DFT results

According to DFT-r2SCAN, BaMg2Rh (space group Cmcm) has a mean atomic volume of 26.3 Å³/atom.
According to r2SCAN+U, Sr2CuO2(CO3) (space group I-42m) has a mean atomic volume of 12.8 Å³/atom.